Task: estimate the CHGNet 0.3.0 (machine-learned potential) result for Cu₂Ir₃ (10-11) (#166) (slab thickness = 6.9 Å).
Answer: surface energy per unit area 1.71 J/m²